Calculations on an O vacancy near the interface of nitrided SiO2 on 4H-SiC(11-20) (distance to interface 1 = 2.0 Å, in a-SiO2, Si coordination number 2) with hybrid DFT (HSE06) (remark: one site in one model; a metastable level; this method missed its lab check) yield a transition level above valence band of 4H-SiC (+2/+1) of 0.59 eV, a transition level below conduction band of 4H-SiC (+2/+1) of 2.54 eV, a transition level above valence band of amorphous SiO2 (+2/+1) of 3.14 eV and a transition level below conduction band of amorphous SiO2 (+2/+1) of 4.34 eV.